Ga+P co-substituted Hf0.5Zr0.5O2 with the tetragonal P42/nmc structure (cation-site fractions: 9.38% Ga, 9.38% P), zero pressure, one Hf13Zr13Ga3P3O64 SQS | r²SCAN (remark: the same calculation in r2SCAN+rVV10 missed its lab check; the tetragonal cell is distorted, and is tetragonal only on average) | energy above the monoclinic phase -9.4 meV per formula unit